Calculated properties

formula  system  functional  remark  average F–W ICOHP of added F bonded to 1 W [eV]  mean F-W bond order (ICOBI) for added F bonded to 1 W
pristine monoclinic WO₃(001) slab after swapping 1.8 O atoms per nm² for 2 F atoms each  cell area 1.08 nm²  r2SCAN+rVV10  from a provisional projection  -6.49  0.75